formula, method, computed bandgap [eV]
skutterudite Sn3Ir2Te3, HSE06 hybrid DFT, 1.09